compound	symmetry	theory	As 4p orbital occupancy per atom	occupied As 4p band center relative to the valence band maximum [eV]
CsZn₄As₃	P4/mmm	DFT-r2SCAN	4.7	-2.79